Simulation summary

Task: estimate the LAK on r2SCAN geometries result for an O atom (bonded to 2 In and 1 Ga; 3.65 Å from the defect) at an O vacancy (charge 0; the missing O was bonded to 1 In and 2 Ga; nearest metals Ga at 1.6 Å, In at 1.9 Å, Ga at 2.4 Å, Zn at 2.8 Å and In at 3.6 Å) in amorphous In-Ga-Zn-O (In:Ga:Zn = 1:2:1) (remark: such values missed their lab check; a learned potential made the glass).
Answer: ¹⁷O quadrupole coupling C_Q (eQV_zz/h) 5.15 MHz

Task: estimate the ωB97X-D3(BJ) result for the transition state of the gas-phase protolysis Ti(CH3)2Cp2 + HI → Ti(CH3)Cp2I + CH4 (S = 0 pathway, step 2 of 2).
Answer: absolute value of the imaginary frequency 114 cm-1, d(Ti–H) of the additional bond between the reactants 2.28 angstrom, Mayer bond index of the additional Ti–H bond joining the two reactants 0.13 and overall charge on the first reactant's atoms by Hirshfeld (stockholder) partitioning 0.49 e

Task: estimate the r2SCAN ΔSCF result for a Ga atom (neighbours O at 1.89, 1.91, 1.94 and 2.05 Å; H at 1.65 Å; nearest metal In at 3.15 Å; 1.65 Å from the defect) at an O vacancy holding two H (charge 0; as two H on metals; the missing O was bonded to 3 In and 1 Ga; nearest metals Ga at 2.1 Å, In at 2.2 Å, In at 2.2 Å, In at 2.3 Å and In at 3.6 Å) in amorphous ternary oxide containing indium and gallium in a mole ratio of 3 to 1 (remark: not checked against measurements; a learned potential made the glass).
Answer: Ga 2p binding energy relative to the average for gallium in the defect-free film 0.04 eV

Task: estimate the r²SCAN result for an O atom (neighbours Ga at 1.81 Å (which has 3 O), Ga at 1.88 Å (4 O), Ga at 2.07 Å (4 O); 1.85 Å from the defect) at an O vacancy holding one H (charge 0; as H on metal; the missing O was bonded to 1 In and 2 Ga; nearest metals Ga at 1.7 Å, In at 2.2 Å, Ga at 2.4 Å, Ga at 3.4 Å and Ga at 3.8 Å) in amorphous In-Ga-Zn-O (In:Ga:Zn = 2:3:1) (remark: not checked against measurements; a learned potential made the glass; this form is never the stable one in HSE06).
Answer: isotropic hyperfine interaction constant of the ¹⁷O nucleus -57.8 MHz, smallest-magnitude principal value of the ¹⁷O hyperfine tensor -44.5 MHz, oxygen-17 principal hyperfine parameter A of intermediate magnitude -45.3 MHz and largest-magnitude principal value of the ¹⁷O hyperfine tensor -83.7 MHz

Q: What does r²SCAN give for the antipolar Pbca phase of Hf0.5Zr0.5O2 with Er substituted on 6.25% of the cation sites and 1.56% of the O sites vacant for charge compensation (epitaxial constraint: polar phase (001), biaxial strain +2%, orientation of lowest energy for this phase, 1 SQS, Hf15Zr15Er2O63) (remark: not checked against measurements)?
A: The energy above the polar Pca2_1 film is -16.7 meV per formula unit.

Task: estimate the HSE06 on r2SCAN geometries result for an O atom (bonded to 3 Ga; 3.15 Å from the defect) at interstitial H (charge -1; as H on metal; nearest metals Ga at 1.5 Å, Zn at 2.2 Å, Ga at 2.7 Å, Ga at 3.2 Å and Zn at 3.7 Å) in amorphous Ga-Zn oxide (Ga:Zn = 2:1) (remark: such values missed their lab check; a learned potential made the glass; usually not the lowest form at this charge).
Answer: ¹⁷O quadrupole coupling C_Q (eQV_zz/h) 6.10 MHz

Task: estimate the r2SCAN ΔSCF on r2SCAN+rVV10 geometries result for a C atom (in C2H6Ga; bonded to 3 H and Ga; one of 2 alike) of reacted GaMe3 (split into C2H6ClGa (with Cl from the slab, with no bond to the surface) and CH3 (on Si)) on α-cristobalite SiO2(101) with 4.9 Cl per nm² (coverage 0.61 per nm²) (remark: not checked against measurements; other products may be lower).
Answer: C 1s core-level shift (CLS) referenced to C with 3 H and one Ga as bonded neighbors in the free TMGa molecule -0.04 eV, C 1s initial-state shift with respect to C bound to 3 H and Ga in the gas-phase GaMe3 molecule 0.75 eV and C 1s core-level shift, final-state (screening) term, referenced to C bound to 3 H and Ga in gaseous Ga(CH3)3 -0.79 eV

Q: What does ωB97X-D3(BJ) give for the reactant complex of the gas-phase protolysis WBr2F3 + HF → WBrF4 + HBr (doublet)?
A: The d(W–Br) for the bond broken by the reaction is 2.49 angstrom, the MBO of the W–Br bond that breaks in the reaction is 0.95, the d(H–F) for the bond broken by the reaction is 0.95 angstrom, the MBO of the H–F bond that breaks in the reaction is 0.88, the separation of the tungsten and fluorine atoms between which the reaction forms a bond is 2.35 angstrom and the W–F Mayer BO (bond made in the reaction) is 0.23.

Task: estimate the r2SCAN+rVV10//rev-vdW-DF2 result for MoF6* → MoF5* + F* on Si-terminated tetragonal MoSi2(112) with 7.3 F/nm² preadsorbed (in-plane cell area 1.24 nm²) (remark: the same calculation in rev-vdW-DF2 missed its lab check on clean surfaces' barriers; the surface itself rearranges; the layer rearranges into a higher form than its reference, and a lower one may exist; may include a further rebuilding of the surface; the saddle is mainly another motion than the bond's breaking; the clean surface's value is doubtful).
Answer: coverage-induced shift of the transition-state energy from its clean-surface value, both relative to the gas phase 1.53 eV

Task: estimate the HSE06 on r2SCAN+rVV10 geometries result for a perovskite cell of 8 BaZrO3 units with 1 of its barium atoms replaced by cadmium (zero-stress geometry, Pm) (remark: not checked against measurements).
Answer: calculated E_g 4.66 eV

Q: What does GGA-PBEsol give for bromine at an interstitial site in anatase (TiO2) (in the most stable geometry along its diffusion pathway) (remark: not checked against measurements)?
A: The lowest of the three principal elastic dipole components, charge -1, Fermi level pinned to the VBM (positive = lattice dilation) is 10.6 eV, the middle eigenvalue of the elastic dipole tensor, charge state -1, E_F at the valence band maximum (positive for lattice expansion) is 23.3 eV and the highest principal component of the elastic dipole tensor, P_max (charge state -1, Fermi level at the valence band maximum, positive for expansion of the host) is 25.4 eV.

Task: estimate the r2SCAN-D4//ωB97X-D3(BJ) result for the gas-phase dissociative ionization e⁻ + Zr(NH2)(NMe2) → Zr(NH2) + NMe2⁺ (rearranged) + 2 e⁻ (remark: not checked against measurements; a ground state's spin is unsure).
Answer: reaction threshold energy from thermochemistry at 0 K 9.77 eV

Q: What does ωB97M-V/SMD//B3LYP-D4 give for the transition state in the aqueous oxidation of the Si-B bond of SiH2(OH)-BH3⁻ (a cluster model of boron-doped silicon) by H2O2 with HF (3 further explicit waters, etchant at 1 mol/L, its parts already together, one-step oxidation; at this point: Si-O forms, B-O forms, Si-B breaks, O-O breaks and H transfer) (remark: probably too high, as this functional overestimates saddles with a long O-O bond)?
A: The Si-B Wiberg bond order (bond to the leaving group) is 0.80, the IAO charge on the central Si atom is 1.00 e, the IAO atomic charge on the departing B atom is -0.61 e and the Si-O Wiberg bond order (forming bond) is 0.28.

Q: What does rev-vdW-DF2 give for gaseous Mn(C5H4tBu)2 (from the crystal with space group P21/c, Z = 2 per primitive cell)?
A: The lowest harmonic vibrational frequency is 26 cm-1.

Q: What does ωB97M-V//ωB97X-D3(BJ) give for the gas-phase dissociative ionization e⁻ + TeMePh → TePh⁺ + CH3 + 2 e⁻ (remark: not checked against measurements)?
A: The reaction threshold energy from thermochemistry at 0 K is 10.09 eV.

Q: What does r2SCAN+rVV10 give for one He atom in amorphous phase of In2O3 (at one cell's bottleneck, in a ring of 4 In and 4 O atoms, centred 1.41 Å from the nearest atom of the undisturbed glass, closest contact He to In 2.17 Å, at the transition state) (remark: a learned potential made the glass; bonds of the glass change)?
A: The harmonic wavenumber ν̃ of the highest-frequency guest mode in a rigid glass matrix is 610 cm-1 and the rigid-host harmonic frequency ω of guest mode 2 (in descending order of frequency) is 490 cm-1.